Calculated properties

Compound & Space group & Functional & Energy of the lowest non-ferromagnetic order relative to the ferromagnetic state [meV per magnetic atom] \\
\hline
tetragonal Co2BeSi & P4/mmm, No. 123 & r2SCAN meta-GGA & -12.1 \\